r²SCAN predicts that rhombohedral Sc2MgO [R-3m] has a resistivity at 300 K of a square wire 8 nm wide in r2SCAN, with any correction for spin-orbit coupling of 66.3 μΩ cm, a Drude lifetime of the electrons at 300 K of 10.3 fs, a phonon-limited resistivity at 77 K by Ziman's formula in r2SCAN, with any correction for spin-orbit coupling of 4.56 μΩ cm, a plasma energy in r2SCAN of 3.09 eV, a rise of the phonon-limited resistivity with temperature at 300 K in r2SCAN, with any correction for spin-orbit coupling of 0.406 % per K and a ratio of the highest to the lowest resistivity by direction in r2SCAN, with any correction for spin-orbit coupling of 1.29.